Task: estimate the PET-MAD-S 1.6 (machine-learned potential) result for Hf2TiRu3Al6 (space group Imm2).
Answer: cell volume per atom 15.3 Å^3/atom

Task: estimate the HSE06 result for Sr2AuAg (space group P4/mmm).
Answer: elastic stiffness constant C$_{13}$ 19.60 GPa, elastic stiffness constant C$_{33}$ 46.92 GPa, elastic stiffness constant C$_{44}$ 15.17 GPa, VRH Poisson's ratio 0.278, polycrystalline longitudinal sound velocity 2.769 km/s and polycrystalline shear wave velocity 1.534 km/s

Task: estimate the r2SCAN+D3(BJ) result for Pd$_{4}$AgGaP (space group P4/mmm).
Answer: formation energy -0.47 eV/atom

Q: What does r2SCAN+SOC give for Ti2YS (space group R3m)?
A: The formation energy is -0.66 eV/atom.

Q: What does LDA give for Ag2In2Zr2Te5Se (space group Pm) (remark: doubtful: it includes the strain energy of another functional's geometry)?
A: The formation energy is -0.50 eV/atom.

Task: estimate the HSE06 result for CoGa (space group P2$_{1}$3) (remark: doubtful: the run may have ended in a false, metastable or unconverged electronic or spin state).
Answer: lowest optical phonon frequency at Γ (imaginary shown as negative) -506.8 cm^-1

Q: What does r2SCAN give for CdZn$_{3}$STe$_{3}$ (space group R3m)?
A: The cell volume per atom is 27.7 Å^3/atom.

Q: What does PET-OMAD-S (machine-learned potential) give for ZnSiO$_{3}$ (space group R32)?
A: The Hill shear modulus is 86.34 GPa, the Young's modulus (Voigt–Reuss–Hill average) is 229.5 GPa, the elastic stiffness constant C$_{11}$ is 357.8 GPa, the elastic stiffness constant C$_{12}$ is 213.0 GPa, the elastic stiffness constant C$_{13}$ is 112.3 GPa and the elastic stiffness constant C$_{33}$ is 427.7 GPa.

Q: What does r2SCAN+rVV10+SOC give for Pt$_{3}$Se$_{4}$TeS (space group Cm)?
A: The calculated band-gap energy is 0.00 eV.

Task: estimate the HSE06 result for Rh$_{5}$Pt (space group P4/mmm).
Answer: electronic density of states near the Fermi level (within about 0.4 eV) 0.962 states/eV per atom

Q: What does HSE06 give for Sr$_{2}$CN$_{2}$F$_{2}$ (space group P-3m1)?
A: The calculated band-gap energy is 5.02 eV.

Q: What does r2SCAN give for VIr$_{3}$ (space group Pm-3m)?
A: The elastic stiffness constant C$_{44}$ is 282.1 GPa, the VRH Poisson's ratio is 0.230, the polycrystalline longitudinal sound velocity is 5.922 km/s, the polycrystalline shear wave velocity is 3.506 km/s and the Debye characteristic temperature from elastic data is 481.0 K.

Q: What does Stillinger-Weber (force field) give for Hg3S2Te (space group I-4m2)?
A: The elastic stiffness constant C$_{44}$ is 24.01 GPa, the VRH Poisson's ratio is 0.356, the polycrystalline longitudinal sound velocity is 3.170 km/s, the polycrystalline shear wave velocity is 1.500 km/s and the Debye characteristic temperature from elastic data is 166.2 K.

Q: What does r2SCAN give for MnFe$_{2}$Ge$_{3}$ (space group Cmmm)?
A: The electronic density of states near the Fermi level (within about 0.2 eV) is 0.529 states/eV per atom, the near-E$_{F}$ spin polarization is 27.64 % and the maximum local spin moment is 2.740 μB.

Q: What does HISS give for Ga$_{2}$AlPSb$_{2}$ (space group P3m1) (-1% biaxial strain in the (10-10) plane)?
A: The E$_{strained}$ − E$_{unstrained}$ is 2.377 meV/atom and the direction-averaged in-plane stress σ$_{ip}$ (positive for tension) is -1.501 GPa.

Task: estimate the HSE12s result for Pd$_{2}$Ni$_{4}$AgAuSn$_{4}$ (space group Immm).
Answer: calculated band-gap energy 0.00 eV